Simulation summary

formula & space group & system & theory & remark & result \\
\hline
trigonal YOF & - & Ruᵢ & r2SCAN with HSE06 band edges & a lower state may be missing; less sure for a partly filled d or f shell; an unsure finite-size correction; the carriers may be the host's own; a charge may not be stable; the host's gap may be too narrow & (5+/4+) transition level above the valence band 0.39 eV; (5+/4+) transition level below the conduction band 6.25 eV; (4+/3+) transition level above the valence band 0.57 eV; (4+/3+) transition level below the conduction band 6.07 eV \\
alpha-AlF₃ & - & Nᵢ & HSE06 & a lower state may be missing; the host's gap may be too narrow; this method missed its lab check & (1+/0) donor level above the valence band 2.83 eV; (1+/0) donor level below the conduction band 7.71 eV; (0/1-) acceptor level above the valence band 7.01 eV; (0/1-) acceptor level below the conduction band 3.52 eV \\
ZnInGaO4 & R3m & F on O's site, on the 3a site with 1 Ga + 3 Zn neighbours at a mean 1.98 Å & r2SCAN with HSE06 band edges + a hydrogenic model with r2SCAN's band mass & the host's gap may be too narrow; this method missed its lab check & (1+/0) donor level above the valence band 3.00 eV; (1+/0) donor level below the conduction band 0.03 eV \\
Si on S's site in free-standing monolayer 1T-SnS2 & - & - & rev-vdW-DF2 & such values missed their lab check & (1-/2-) double acceptor level above the valence band 2.04 eV; (1-/2-) double acceptor level below the conduction band -0.55 eV; Fermi-level position of the -1/-2 charge-state transition, with the vacuum level as zero -4.91 eV \\